First-principles data

Compound; Symmetry; System; Theory; Result
silver gold sulfide (AgAuS2); No. 14; -; r2SCAN+SOC; "theoretical maximum bandgap in the neighbourhood of the Fermi energy 0.369 eV; theoretical energy gap between occupied and unoccupied states 0.369 eV"
chromium gallium selenide (CrGaSe3); No. 9; point defect Pb_Cr, 1 out of 6; HISS; "theoretical maximum bandgap in the neighbourhood of the Fermi energy 0.540 eV; theoretical energy gap between occupied and unoccupied states 0.480 eV; total magnetic moment per cell 14 μ_B; maximum local spin moment 3.212 μ_B"